First-principles data

Crystal  Space group  Case  Method  Remark  Result
Sr2CuSi  R3m  Na substituting for Sr (site 2 of 2), 1 in 26  PBEsol  -  density of states within about 0.4 eV of the Fermi level 0.678 states/eV per atom
hexagonal Co5Si3  P6_3/mcm  -  HSE06  -  density of states within about 0.4 eV of the Fermi level 0.189 states/eV per atom; spin polarisation near the Fermi level -26.02 %; largest spin moment on one atom 1.629 μB
cubic NbRb2I6  Fm-3m  -  PBEsol  -  density of states within about 0.4 eV of the Fermi level 0.700 states/eV per atom
monoclinic Ir4Si5  P2_1/m  -  r2SCAN+SOC  -  density of states within about 0.4 eV of the Fermi level 0.172 states/eV per atom
orthorhombic VNbMo2Se8  Pmm2  -  BEEF-vdW  -  density of states within about 0.4 eV of the Fermi level 0.569 states/eV per atom; spin polarisation near the Fermi level -7.43 %; largest spin moment on one atom 0.625 μB; energy of mixing from MoVSe4 and MoNbSe4 in the Pmma structure 1.647 meV/atom
Ti4MoCo3  P4/mmm  -  rMS-RPBEl  -  density of states within about 0.4 eV of the Fermi level 0.973 states/eV per atom
titanium(I) fluoride  -  isolated sheet  HSE06  -  density of states within about 0.4 eV of the Fermi level 0.267 states/eV per atom
LaNiSb  P63/mmc  Pb substituting for Sb, 1 in 8  rev-vdW-DF2  -  density of states within about 0.4 eV of the Fermi level 0.654 states/eV per atom
cubic niobium(II) oxide  Pm-3m  substitutional gallium impurity at the niobium site, on 1 of 12 sublattice sites  r2SCAN+rVV10  -  density of states within about 0.4 eV of the Fermi level 0.314 states/eV per atom
trigonal W2Nb3TaC3  P3m1  neutral niobium vacancy (site 3 of 3), supercell of 36 atoms  PBEsol  -  density of states within about 0.4 eV of the Fermi level 0.452 states/eV per atom
RbAgInCl6  C2  -  HISS  doubtful: the average over energy may be far from the value at the Fermi level itself, and can even change the other way  density of states within about 0.4 eV of the Fermi level 0.309 states/eV per atom
monoclinic TiW2HfSi4  Pm  substitutional scandium impurity at the titanium site, on 1 of 4 sublattice sites  r2SCAN  -  density of states within about 0.4 eV of the Fermi level 0.447 states/eV per atom
cubic ZnAu7  Fm-3m  substitutional indium impurity at the zinc site, on 1 of 4 sublattice sites  HSE06  -  density of states within about 0.4 eV of the Fermi level 0.258 states/eV per atom
Ti3Cu3O  Fd-3m  -  LDA  -  density of states within about 0.4 eV of the Fermi level 0.919 states/eV per atom
Mo3SnS6Se2  P3m1  neutral Mo vacancy (site 3 of 3), 36-atom cell  rVV10  -  density of states within about 0.4 eV of the Fermi level 0.287 states/eV per atom
MnP-type tungsten monophosphide  -  substitutional boron impurity at the phosphorus site, on 1 of 16 sublattice sites  HSE12s+SOC  -  density of states within about 0.4 eV of the Fermi level 0.314 states/eV per atom
rhombohedral PtTe  R-3m  substitutional tin impurity at the platinum site, with 7.14% tin  r2SCAN+D3(BJ)  -  density of states within about 0.4 eV of the Fermi level 0.443 states/eV per atom
monoclinic Pt2TaS2Se4  Cm  neutral sulfur vacancy (next to 2 Pt and 1 Ta), supercell of 27 atoms  HSE06+D3(BJ)  -  density of states within about 0.4 eV of the Fermi level 0.255 states/eV per atom
tetragonal VBa3O5  I4/mcm  substitutional strontium impurity at the barium site (10-fold site), on 1 of 12 sublattice sites  PBEsol  -  density of states within about 0.4 eV of the Fermi level 0.319 states/eV per atom; spin polarisation near the Fermi level 79.48 %; net spin moment of the cell 4 μB; largest spin moment on one atom 0.724 μB
tetragonal Sn3Ir4La2Sb  P-4m2  -  PBEsol  -  density of states within about 0.4 eV of the Fermi level 0.514 states/eV per atom
monoclinic MoTaS2Te2  Pm  -  HSE03  -  density of states within about 0.4 eV of the Fermi level 0.461 states/eV per atom
rhombohedral NbZr3S8  R-3m  neutral sulfur vacancy (next to 1 Nb and 2 Zr), supercell of 24 atoms  HISS  doubtful: the cell, or its vacuum, may be too small for this result  density of states within about 0.4 eV of the Fermi level 0.287 states/eV per atom
PtPd4Ni4  I4/mmm  -  r2SCAN  -  density of states within about 0.4 eV of the Fermi level 1.067 states/eV per atom; spin polarisation near the Fermi level -72.06 %; largest spin moment on one atom 1.006 μB
Au2Cu  I4/mmm  -  r2SCAN+rVV10  doubtful: the cells may differ in a second way, such as a distortion that only some of them made, so their differences needn't come from the stated change  density of states within about 0.4 eV of the Fermi level 0.266 states/eV per atom